Calculated properties

## HgTl2PbCl4 [C2/m], -1% biaxial strain in the (100) plane
r2SCAN results
unit-cell edge length a: 13.76 Å
unit cell dimension b: 4.327 Å
unit cell dimension c: 8.914 Å
density ρ: 6.419 g/cm^3
average nearest-neighbor distance: 3.007 Å
shortest center-to-vertex distance in the Cl coordination polyhedron: 2.878 Å

## Ti4Al3 [P6/mmm, #191]
r2SCAN results
atomic volume: 16.2 A^3/atom

## KLiHgTe2 [I-4m2, #119]
PBEsol results
elastic-constant Debye temperature TD: 130.6 K

## K3La2YTe6 [C2/m, #12]
HSEsol results
theoretical band gap Eg: 2.06 eV

## Sr3Bi2O8 [R-3m, #166]
PBEsol results
effective mass of electrons: 0.26 m_e

## cotunnite-type calcium hydride [Pnma, #62]
PBEsol results
bulk modulus B0: 50 GPa

## SrAsH [P21/m, #11], +0.8% (010) biaxial strain
PBEsol results
lowest q = 0 optical phonon frequency ν_opt (minus sign if imaginary): 59.54 cm⁻¹

## germanium ditelluride [P21/c, #14], under an applied pressure of 3 GPa
r2SCAN+D3(BJ) results
first-shell Ge bond distance (max.): 2.616 Å
relative volume variation: -13.14 %

## MgScCu2 [P63/mmc, #194]
HSE06 results
remark: doubtful: it includes the strain energy of another functional's geometry
E_form: -0.18 eV per atom

## Mo3SSe4Te [Cm, #8], -1.2% (100) biaxial strain
GFN1-xTB (tight binding) results
remark: doubtful: it relaxed to a cell whose proportions differ from the given one's by over 8%
E_strain: 1.957 meV/atom
mean in-plane stress σ∥ (positive = tensile): -1.383 GPa

## CaPb4S5 [Immm, #71]
vdW-DF3-opt1 results
theoretical band gap Eg: 0.83 eV

## La2Mn2O3S2 [I4/mmm]
HSE06 results
density ρ: 5.433 g/cm^3
average nearest-neighbor distance: 2.335 Å
unit-cell edge length a: 4.081 Å
unit cell dimension c: 18.34 Å
average S-site bond length (4 nearest neighbors): 2.705 Å